DFT results

Q: What does r2SCAN meta-GGA give for interstitial W in 4H-SiC (P63mc) (in the lowest form on its migration path) (remark: a rival form or path lies close; not checked against measurements)?
A: The V_rel (q = 0) is 15.5 Å3.